formula, space group, system, method, result
Hf2MoPtSi2, Pmc21, -, GGA-PBEsol, compression modulus 198 GPa
tetragonal Pd5AgZn4, P4/mmm, -, HSE, calculated bandgap energy 0.00 eV
La5ScZn4, -, "film, in (110) orientation,, ca. 8 Å thick, outermost zinc exchanged for mercury", HSE, D(E) averaged from about 0.2 eV below to about 0.2 eV above E_F 0.737 states/eV per atom
trigonal Ga3NPAs, P3m1, "neutral vacancy on the gallium sublattice (V(Ga)) (site 4 of 6), simulation box of 36 atoms", r²SCAN, average outward relaxation of the first-neighbor shell around the defect 0.048 Å; maximum host-atom displacement 0.654 Å
Hf5TiRh4, P4/mmm, "(101) surface, 9.6 Å film", HSEsol, calculated bandgap energy 0.00 eV
orthorhombic CoNiGe(100) surface, Pmc21, 9.4 Å thick film, r²SCAN, D(E) averaged from about 0.2 eV below to about 0.2 eV above E_F 0.554 states/eV per atom; spin polarisation near the Fermi level -13.13 %; maximum atom-resolved spin moment 1.746 μ_B
FeCo6Ga3, P21/m, "(010) surface, 8.0 Å film", GGA-PBEsol, specific surface energy 2.02 J/m^2
Ca2W2N5, C2/m, "(001) surface, 22.8 Å film", r²SCAN, work function 2.78 eV
Ag4Zn, C2/m, "Pt substituting for Ag, 1 in 24", r²SCAN, lattice parameter a 8.888 Å; length of lattice vector b 4.110 Å; unit-cell edge length c 6.276 Å; average distance from the dopant site to its 12 nearest neighbors 2.831 Å; relative change in mean atomic volume -0.428 %
tetragonal InSn5GaBi, P4/mmm, -, PBEsol+D3, D(E) averaged from about 0.4 eV below to about 0.4 eV above E_F 0.546 states/eV per atom
orthorhombic CdHg2Se3, Cmc21, -, vdW-DF2, calculated bandgap energy 0.00 eV
rhombohedral GeRhTe3, R-3, "isolated sheet, number of layers: 3", LDA, ionization potential 5.10 eV